Computed values

Within GW (G0W0@r2SCAN), P$_\text{S}$ in GaSF (Pnnm) (1 in 8) is found to have a theoretical maximum gap around the Fermi energy of 2.809 eV and a theoretical E$_{LUMO}$ − E$_{HOMO}$ of 2.809 eV. Within r2SCAN+rVV10, the (11$\bar{2}$0) facet of magnesium mercury beryllium sulfide (MgHgBeS$_{3}$) (P3m1) (7.7 Å film) (remark: doubtful: it includes the strain energy of another functional's geometry) is found to have a surface formation energy of 0.39 J m⁻².